O interstitial in amorphous InGaZnO4 (cooling rate 3 K/ps), at a site where it rests at charge 0 as a peroxide ion, with O bonded to Ga at 2.06 Å, In at 2.37 Å, In at 2.44 Å, and O bonded to Ga at 1.86 Å, In at 2.44 Å by HSE06 (relaxed in HSE06) (remark: a learned potential made the glass; not checked against measurements, and a related check on crystals missed; the RPA puts such levels lower in energy; one site in one model; includes a lasting rearrangement of the glass) => (0/2-) defect level below the bottom of the conduction band 0.92 eV
the aqueous cleavage of the In-N bond of In(OH)2(H2O)-NHIn(OH)2(H2O) (a cluster model of InN) by H2O2 (keeping its O-O bond), 3 further explicit waters, etchant at 1 mol/L, a path on which the metal first binds the new group by PBE0-D3(BJ)/SMD//B3LYP-D4 (remark: this method missed its lab check; includes the metal's uptake of water; the metal may hold too few waters; forms with a further bridge, which can be much lower, were left out) => Gibbs free energy of the reactant complex relative to the separated reactants at 25 °C -28.7 kJ mol⁻¹, Gibbs free energy of the first transition state (In-O bond formation and H transfer) relative to the separated reactants at 25 °C -0.2 kJ mol⁻¹, relative free energy of the pre-cleavage intermediate carrying a new non-aqua ligand on the metal (25 °C, sum of isolated reactants set to zero) -26.6 kJ mol⁻¹, Gibbs energy of the In–N cleavage transition state (TS2) at 25 °C measured from the reactants at infinite separation 36.0 kJ mol⁻¹, Gibbs free energy change from the separated reactants to the product complex at 25 °C -21.7 kJ mol⁻¹